First-principles data

Ca<sub>6</sub>MoW<sub>3</sub>O<sub>18</sub> (calcium molybdenum tungsten oxide) (R3, #146); MACE-MPA-0 (machine-learned potential); volume per atom 14.7 Å³/atom
ZnPb<sub>4</sub>SSe<sub>4</sub> (I4/m, #87); DFT-r2SCAN; volume per atom 27.0 Å³/atom
Hf3GeO (Cmcm), +2.4% uniaxial strain along [100]; DFT-PBEsol; volume per atom 16.0 Å³/atom
Ag-Cu compound Ag<sub>7</sub>Cu<sub>3</sub> (C2/m, #12), at 8 GPa; DFT-PBEsol; volume per atom 14.3 Å³/atom
KLiNb<sub>2</sub>Se<sub>6</sub> (potassium lithium niobium selenide) (R3, #146); DFT (LDA); volume per atom 26.7 Å³/atom
PbSn2ZnS4 (Pmm2); DFT-PBEsol; volume per atom 22.8 Å³/atom
MoPt (Pmma), -0.5% uniaxial strain along [100]; MEAM (force field); volume per atom 14.8 Å³/atom
AgAl3Bi2Se2 (P-4m2), at 1 GPa; PET-OMat-S (machine-learned potential); volume per atom 28.7 Å³/atom